Simulation summary

Task: estimate the LDA result for Te2Zr (P-3m1) (under biaxial strain of +2.25% in the (0001) plane, other dimensions fixed).
Answer: density of states within about 0.2 eV of the Fermi level 0.318 states/eV per atom, mean Fermi velocity 4.916 10⁵ m/s, energy relative to the unstrained cell 8.332 meV/atom and mean in-plane stress, positive in tension 2.058 GPa

Q: What does GW (G0W0@PBE) give for cubic CsPbBr3 (Pm-3m)?
A: The calculated smallest direct gap is 2.580 eV.

Q: What does PET-OMat-S (machine-learned potential) give for GeNi3PtSi3 (Pm)?
A: The volume is 13 Å³ per atom.

Task: estimate the PBEsol result for MnP-type FeP ((010)-plane biaxial strain: +1%).
Answer: net magnetic moment 0.0 μB per atom